CuAgB<sub>2</sub>S<sub>2</sub>Se<sub>2</sub> (space group C2) by LDA (remark: doubtful: it includes the strain energy of another functional's geometry) -> formation energy per atom -0.22 eV per atom
ZrTaB<sub>4</sub> (space group Immm) by optB88-vdW -> formation energy per atom -0.88 eV per atom
Pb6GeSn5 (space group P3m1) by PBEsol -> formation energy per atom 0.23 eV per atom
Mg<sub>2</sub>Rh<sub>4</sub>GaSi (space group P4/mmm) by optB88-vdW -> formation energy per atom -0.64 eV per atom
Cs<sub>2</sub>KTlF<sub>4</sub> (space group Cm) by PET-MAD-S 1.6 (machine-learned potential) -> formation energy per atom -2.63 eV per atom
lithium potassium sulfate (space group F-43m) by PBEsol -> formation energy per atom -1.95 eV per atom
Ca<sub>4</sub>Bi<sub>2</sub>O (space group I4/mmm) by r2SCAN -> formation energy per atom -1.73 eV per atom
KLiO (space group P4/nmm) by RPA@r2SCAN (remark: doubtful: it includes the strain energy of another functional's geometry) -> formation energy per atom -1.59 eV per atom